Simulation summary

1. K2MgZnAs2 [P-4m2]: PET-OMAD-S (machine-learned potential) formation energy -0.56 eV per atom
2. BaMgTe2 [R3m]: DFT (r2SCAN) formation energy -1.45 eV per atom
3. SrLaTi2O6 [I-42m]: DFT (r2SCAN) formation energy -3.52 eV per atom
4. BaZnMgTe3 [Cmcm]: DFT (r2SCAN) formation energy -1.05 eV per atom
5. Pt5AgP [P4/mmm]: rSCAN (remark: doubtful: it includes the strain energy of another functional's geometry) formation energy -0.22 eV per atom
6. BaHfN2 [I-42d]: hybrid DFT (HSE06) formation energy -1.33 eV per atom
7. Nb3Al3Si2C4 [P-3m1]: DFT (LDA) (remark: doubtful: it includes the strain energy of another functional's geometry) formation energy -0.19 eV per atom
8. AgIrS2 [R-3m]: RPA@r2SCAN formation energy -0.28 eV per atom